We ran r2SCAN with spin–orbit coupling on KBiP2S7 (P21/c) and found that its VB spin splitting is 0.00 meV, its valence-band spin-splitting constant is 0.00 eV Å, its spin splitting Δ_CB is 0.00 meV and its conduction-band spin-splitting coefficient α is 0.00 eV Å.
We ran r2SCAN with spin–orbit coupling on W2O3(PO4)2 (Pnnm) and found that its VB spin splitting is 0.00 meV, its valence-band spin-splitting constant is 0.00 eV Å, its spin splitting Δ_CB is 0.00 meV and its conduction-band spin-splitting coefficient α is 0.00 eV Å.
When Ag1 F4 K3 (I4/mmm) is calculated with r2SCAN with spin–orbit coupling, the VB spin splitting is 0.00 meV, the valence-band spin-splitting constant is 0.00 eV Å, the spin splitting Δ_CB is 0.00 meV and the conduction-band spin-splitting coefficient α is 0.00 eV Å.
We ran r2SCAN with spin–orbit coupling on Ca1 Hf1 Na2 O4 (P2/m) and found that its VB spin splitting is 0.00 meV, its valence-band spin-splitting constant is 0.00 eV Å, its spin splitting Δ_CB is 0.00 meV and its conduction-band spin-splitting coefficient α is 0.00 eV Å.
When Al1 K2 Li1 P2 (Ibam) is calculated with r2SCAN with spin–orbit coupling, the VB spin splitting is 0.00 meV, the valence-band spin-splitting constant is 0.00 eV Å, the spin splitting Δ_CB is 0.00 meV and the conduction-band spin-splitting coefficient α is 0.00 eV Å.
We ran r2SCAN with spin–orbit coupling on Ba2 Mg2 Sb3 (C2/m) and found that its VB spin splitting is 0.00 meV, its valence-band spin-splitting constant is 0.00 eV Å, its spin splitting Δ_CB is 0.00 meV and its conduction-band spin-splitting coefficient α is 0.00 eV Å.
When ordered Sr3Sb1.5P0.5 (P2_1/c) is calculated with r2SCAN with spin–orbit coupling, the VB spin splitting is 0.00 meV, the valence-band spin-splitting constant is 0.00 eV Å, the spin splitting Δ_CB is 0.00 meV and the conduction-band spin-splitting coefficient α is 0.00 eV Å.
When As1 Cl3 N2 Sr6 (C2/m) is calculated with r2SCAN with spin–orbit coupling, the VB spin splitting is 0.00 meV, the valence-band spin-splitting constant is 0.00 eV Å, the spin splitting Δ_CB is 0.00 meV and the conduction-band spin-splitting coefficient α is 0.00 eV Å.
When Rb3ZnCl5 (I4/mcm) is calculated with r2SCAN with spin–orbit coupling, the VB spin splitting is 0.00 meV, the valence-band spin-splitting constant is 0.00 eV Å, the spin splitting Δ_CB is 0.00 meV and the conduction-band spin-splitting coefficient α is 0.00 eV Å.
When As3 Ba2 (P2_1/c) is calculated with r2SCAN with spin–orbit coupling, the VB spin splitting is 0.00 meV, the valence-band spin-splitting constant is 0.00 eV Å, the spin splitting Δ_CB is 0.00 meV and the conduction-band spin-splitting coefficient α is 0.00 eV Å.
When Hg3 In2 S6 (R3) is calculated with r2SCAN with spin–orbit coupling, the VB spin splitting is 5 meV, the valence-band spin-splitting constant is 0.21 eV Å and the spin splitting Δ_CB is 0.00 meV.
When Ba1 H1 O4 Rb1 Si1 (P2_1) is calculated with r2SCAN with spin–orbit coupling, the VB spin splitting is 0.00 meV and the spin splitting Δ_CB is 0.00 meV.
We ran r2SCAN with spin–orbit coupling on K3 Sb1 Te6 Y2 (C2/m) and found that its VB spin splitting is 0.00 meV, its valence-band spin-splitting constant is 0.00 eV Å, its spin splitting Δ_CB is 0.00 meV and its conduction-band spin-splitting coefficient α is 0.00 eV Å.
When SrIn2Se4 (I422) is calculated with r2SCAN with spin–orbit coupling, the VB spin splitting is 11 meV and the spin splitting Δ_CB is 18 meV.
When Ca1 Cd1 I1 Sb1 (R-3m) is calculated with r2SCAN with spin–orbit coupling, the VB spin splitting is 0.00 meV, the valence-band spin-splitting constant is 0.00 eV Å, the spin splitting Δ_CB is 0.00 meV and the conduction-band spin-splitting coefficient α is 0.00 eV Å.
We ran r2SCAN with spin–orbit coupling on At1 Te1 Y1 (Pmmn) and found that its VB spin splitting is 0.00 meV, its valence-band spin-splitting constant is 0.00 eV Å, its spin splitting Δ_CB is 0.00 meV and its conduction-band spin-splitting coefficient α is 0.00 eV Å.
We ran r2SCAN with spin–orbit coupling on Li2MgHfS4 (I-4m2) and found that its VB spin splitting is 13 meV and its spin splitting Δ_CB is 0.00 meV.
When C9H15NOS (P-1) is calculated with r2SCAN with spin–orbit coupling, the VB spin splitting is 0.00 meV, the valence-band spin-splitting constant is 0.00 eV Å, the spin splitting Δ_CB is 0.00 meV and the conduction-band spin-splitting coefficient α is 0.00 eV Å.
We ran r2SCAN with spin–orbit coupling on F6 Hf1 In2 (C2/m) and found that its VB spin splitting is 0.00 meV, its valence-band spin-splitting constant is 0.00 eV Å, its spin splitting Δ_CB is 0.00 meV and its conduction-band spin-splitting coefficient α is 0.00 eV Å.
When Li2 O3 Pb1 (C2/c) is calculated with r2SCAN with spin–orbit coupling, the VB spin splitting is 0.00 meV, the valence-band spin-splitting constant is 0.00 eV Å, the spin splitting Δ_CB is 0.00 meV and the conduction-band spin-splitting coefficient α is 0.00 eV Å.
We ran r2SCAN with spin–orbit coupling on Ba3 Ge4 P6 (P2_1/m) and found that its VB spin splitting is 0.00 meV, its valence-band spin-splitting constant is 0.00 eV Å, its spin splitting Δ_CB is 0.00 meV and its conduction-band spin-splitting coefficient α is 0.00 eV Å.
We ran r2SCAN with spin–orbit coupling on C16H14Cu2I2S2 (P-1) and found that its VB spin splitting is 0.00 meV, its valence-band spin-splitting constant is 0.00 eV Å, its spin splitting Δ_CB is 0.00 meV and its conduction-band spin-splitting coefficient α is 0.00 eV Å.
When Al2Se5 (I4/m) is calculated with r2SCAN with spin–orbit coupling, the VB spin splitting is 0.00 meV, the valence-band spin-splitting constant is 0.00 eV Å, the spin splitting Δ_CB is 0.00 meV and the conduction-band spin-splitting coefficient α is 0.00 eV Å.
When Cs1 O3 Pb1 Y1 (P2_1/m) is calculated with r2SCAN with spin–orbit coupling, the VB spin splitting is 0.00 meV, the valence-band spin-splitting constant is 0.00 eV Å, the spin splitting Δ_CB is 0.00 meV and the conduction-band spin-splitting coefficient α is 0.00 eV Å.
We ran r2SCAN with spin–orbit coupling on C4H10CoKN2O7 (P2/c) and found that its VB spin splitting is 0.00 meV, its valence-band spin-splitting constant is 0.00 eV Å, its spin splitting Δ_CB is 0.00 meV and its conduction-band spin-splitting coefficient α is 0.00 eV Å.
We ran r2SCAN with spin–orbit coupling on BaSr2SnO5 (Immm) and found that its VB spin splitting is 0.00 meV, its valence-band spin-splitting constant is 0.00 eV Å, its spin splitting Δ_CB is 0.00 meV and its conduction-band spin-splitting coefficient α is 0.00 eV Å.
We ran r2SCAN with spin–orbit coupling on Ba2 Ca1 O8 P2 (C2/m) and found that its VB spin splitting is 0.00 meV, its valence-band spin-splitting constant is 0.00 eV Å, its spin splitting Δ_CB is 0.00 meV and its conduction-band spin-splitting coefficient α is 0.00 eV Å.
When GaSnF5 (Immm) is calculated with r2SCAN with spin–orbit coupling, the VB spin splitting is 0.00 meV, the valence-band spin-splitting constant is 0.00 eV Å, the spin splitting Δ_CB is 0.00 meV and the conduction-band spin-splitting coefficient α is 0.00 eV Å.
When Ba3 S2 Se5 Th1 (Imm2) is calculated with r2SCAN with spin–orbit coupling, the VB spin splitting is 86 meV and the spin splitting Δ_CB is 0.00 meV.
When Pa1 Rb3 Sr2 Te6 (C2/m) is calculated with r2SCAN with spin–orbit coupling, the VB spin splitting is 0.00 meV, the valence-band spin-splitting constant is 0.00 eV Å, the spin splitting Δ_CB is 0.00 meV and the conduction-band spin-splitting coefficient α is 0.00 eV Å.
When B3 Ba5 Cl1 O9 (C222_1) is calculated with r2SCAN with spin–orbit coupling, the VB spin splitting is 0.00 meV and the spin splitting Δ_CB is 0.00 meV.
When In2 O5 Ti1 (Pnma) is calculated with r2SCAN with spin–orbit coupling, the VB spin splitting is 0.00 meV, the valence-band spin-splitting constant is 0.00 eV Å, the spin splitting Δ_CB is 0.00 meV and the conduction-band spin-splitting coefficient α is 0.00 eV Å.